Calculated properties

With DFT-HSE06, we obtain for ZrSnGe2O7 [C2, #5] a unit-cell parameter a of 7.203 Å, a b-axis lattice constant of 8.810 Å and a cell parameter along the c axis of 4.862 Å.

Calculations on MnGaGe [I4/mmm] with DFT-PBEsol yield a unit-cell parameter a of 3.882 Å, a cell parameter along the c axis of 11.48 Å, a volumetric mass density of 7.578 g/cm3, a mean nearest-neighbour distance of 2.490 Å and a minimum distance between any two atoms of 2.478 Å.